{"formula": "(010)-oriented Al5Co6Ti surface", "sg": "Cmmm", "case": "12.0 Å film", "xc": "SOGGA", "mean density of states in a window of roughly ±0.2 eV centred on E_F [states/eV per atom]": 0.548}
{"formula": "(10-11)-oriented IrRu4 surface", "sg": "R-3m", "case": "9.2 Å film", "xc": "BEEF-vdW", "mean density of states in a window of roughly ±0.2 eV centred on E_F [states/eV per atom]": 1.332}